Simulation summary

Co at the Σ7 STGB (boundary plane (213̄0), tilt axis [0001]) in hcp Ru, substituting for Ru, 1.64 solute atoms per nm² by r²SCAN + Landauer transport (remark: this method missed its lab check on pure metals' clean boundaries; what a magnetic solute adds depends strongly on the functional; the functionals differ on the solute's moment; may not be converged) => specific resistance added to the clean boundary's 0.014 fΩ m², specific resistance 0.590 fΩ m², mean electron reflection probability 46.4 %, Landauer conductance per area 0.7862 ×10¹⁵ S/m²
O-decorated Σ5 (310)[001] symmetric tilt GB in face-centred cubic Cu, interstitial, 4.95 solute atoms per nm² by r²SCAN + Landauer transport (remark: this method missed its lab check on pure metals' clean boundaries) => specific resistance added to the clean boundary's 0.766 fΩ m², specific resistance 0.919 fΩ m², mean electron reflection probability 51.3 %, Landauer conductance per area 0.5577 ×10¹⁵ S/m²